Computed values

DFT (LDA) predicts that orthorhombic W₃MoS₈ (Imm2) (+2.25% biaxial strain parallel to (010)) has a hole effective mass mh* harmonically averaged over directions of 0.577 m0. Stillinger-Weber (force field) predicts that trigonal Zn₆SeTe₅ (P3m1) (+1% [11̄00] uniaxial strain) has a strain-induced change in total energy of 0.521 meV per atom and a stress along the uniaxial loading direction (positive for tension) of 0.602 GPa.